First-principles data

crystal  symmetry  case  method  remark  top zone-centre optical mode [cm^-1]
Mg2Si2Y  #123  under biaxial strain of +1.6% in the (001) plane  DFT-PBEsol  without LO-TO splitting  479